Simulation summary

compound  case  theory  remark  result
slab model of the orthorhombic Pca21 HfO₂ (011) surface (free-standing, 12 cation layers)  without surface passivation, polar axis along [001]  r2SCAN+rVV10  not checked against measurements; it may have no barrier to the lower form; only metastable  mean bond length of O bound to 2 cations (at the polarization's positive face) 2.01 Å; mean Bader charge of O bound to 2 cations (at the polarization's positive face) -1.30 e; mean bond length of O bound to 3 cations (at the polarization's positive face) 2.12 Å; mean Bader charge of O bound to 3 cations (at the polarization's positive face) -1.31 e
free-standing (-101) slab of monoclinic (P21/c) ZrO₂ with 8 cation layers  ε∥ = +1.5% (biaxial), no surface passivation  r2SCAN+rVV10  not checked against measurements  mean bond length of O bound to 2 cations (at the surface) 2.01 Å; mean Bader charge of O bound to 2 cations (at the surface) -1.30 e; mean bond length of O bound to 3 cations (at the surface) 2.12 Å; mean Bader charge of O bound to 3 cations (at the surface) -1.31 e
a free-standing (001) film of 5 cation layers cut from antipolar orthorhombic (Pbca) Hf0.5Zr0.5O2  indexed on a 10.0 × 5.2 × 5.1 Å cell, Hf and Zr in alternate planes, bare  r2SCAN+rVV10  not checked against measurements  mean bond length of O bound to 2 cations (at the surface) 2.00 Å; mean Bader charge of O bound to 2 cations (at the surface) -1.26 e; mean bond length of O bound to 3 cations (at the surface) 2.13 Å; mean Bader charge of O bound to 3 cations (at the surface) -1.32 e; mean bond length of O bound to 4 cations (at the surface) 2.24 Å; mean Bader charge of O bound to 4 cations (at the surface) -1.36 e